Simulation summary

Crystal	Space group	Theory	net magnetic moment μ [μ_B/atom]
fergusonite LuO$_{4}$Ta	C2/c, #15	r2SCAN+rVV10	0.0